DFT-PBEsol predicts that Re interface diffusion at the Rh(111) ∥ α-Al2O3(0001) CSL interface (Al-terminated) (matched at 3:1 surface cells, rotated by 30°, Al2O3 strained by -2.2% and -2.2%) (remark: the same calculation in r2SCAN missed its lab check; an idealized interface; the cell's two interfaces act on each other across the thin layer) has a migration barrier of the pair of substitutional Re and a vacancy on Rh sites (along [-101]) of 3.23 eV and a migration barrier of the pair of substitutional Re and a vacancy on Rh sites (along [1-21]) of 3.23 eV.